compound	method	remark	n-type Schottky barrier height [eV]	p-type Schottky barrier height [eV]
Pm-3m HfRu(110) on Fd-3m Ge(110)	r2SCAN+rVV10 with HSE06 band edges	this method failed a lab check: a barrier's change between two metals on one substrate	0.525	0.146